Q: What does r²SCAN give for Cu6YLaS8 (Cm, #8)?
A: The E_form is -0.7 eV/atom.

Task: estimate the r²SCAN result for EuNaBO3 (P6_3/m, #176).
Answer: E_form -2.6 eV/atom

Q: What does r²SCAN give for TaO2F (P4/mmm)?
A: The E_form is -3.1 eV/atom.

Q: What does r²SCAN give for Ga3OsTb (Pm-3m, #221)?
A: The E_form is -0.6 eV/atom.

Q: What does r²SCAN give for BiVO4 (P21/m)?
A: The E_form is -2.1 eV/atom.

Task: estimate the r²SCAN result for ordered Hg0.4Cd0.6O (Cmcm, #63).
Answer: E_form -0.9 eV/atom

Q: What does r²SCAN give for calcium triphosphide (P-1, #2)?
A: The E_form is -0.8 eV/atom.

Q: What does r²SCAN give for MgCo2O4 (Imma)?
A: The E_form is -1.7 eV/atom.

Q: What does r²SCAN give for beryllium nitride (P6_3/mmc, #194)?
A: The E_form is -1.2 eV/atom.
In the lab, it shows a formation enthalpy of -571.1 kJ/mol (hexagonal, 298.15 K).

Q: What does GGA-PBE give for Sc4YSi3 (Cmcm, #63)?
A: The E_form is -0.8 eV/atom.

Task: estimate the r²SCAN result for Ni6Mg2BH (Fm-3m, #225).
Answer: E_form -0.2 eV/atom

Task: estimate the r²SCAN+U result for Cr3CsO8 (P-3m1, #164).
Answer: E_form -2.0 eV/atom

Task: estimate the r²SCAN result for LuSbTe (P4/nmm, #129) (non-spin-polarized).
Answer: E_form -1.1 eV/atom

Q: What does r²SCAN give for RuFeUSi2 (P4/nmm, #129)?
A: The E_form is -0.6 eV/atom.

Task: estimate the r²SCAN result for FeCo2Ir5 (I4/mmm).
Answer: E_form 0.0 eV/atom

Task: estimate the r²SCAN+rVV10 result for titanium trichloride (P-1, #2).
Answer: E_form -1.9 eV/atom
As measured, TiCl3 (trigonal) has a formation enthalpy of -721.7 kJ/mol (298 K).